Simulation summary

When the (010) surface plane of SnGeSb2Te5 [Cm] (12.4 Å film) is calculated with PET-OMat-S (machine-learned potential), the surface formation energy is 0.08 J m⁻². We ran PBE on the (100) surface plane of Sr2ZrTiO6 [I4/m] (11.2 Å film) (remark: doubtful: it includes the strain energy of another functional's geometry) and found that its surface formation energy is 0.96 J m⁻². When the (11-20) surface of AlBN2 [P3m1] (5.7 Å film) is calculated with PBEsol, the surface formation energy is 0.90 J m⁻². When the (001) surface plane of WCu [Cmme] (8.0 Å film) is calculated with LDA, the surface formation energy is 3.96 J m⁻². When the (001) surface of In [I4/mmm] (9.1 Å film) is calculated with r2SCAN (remark: doubtful: the k-mesh, or the interpolation on it, may be too coarse), the surface formation energy is 0.43 J m⁻². In experiments on In (I4/mmm), the mean surface energy is 0.63 J/m² (generally measured just below melting point). When the (111) surface plane of CrAu3 [Pm-3m] (7.0 Å film) is calculated with SevenNet-0 (machine-learned potential), the surface formation energy is 0.75 J m⁻². When the (010) surface plane of Hf2CN [C2/m] (6.5 Å film) is calculated with PET-OMat-S (machine-learned potential), the surface formation energy is 2.87 J m⁻². When the (11-20) surface plane of CoCu [P-6m2] (4.9 Å film) is calculated with PBEsol, the surface formation energy is 2.31 J m⁻².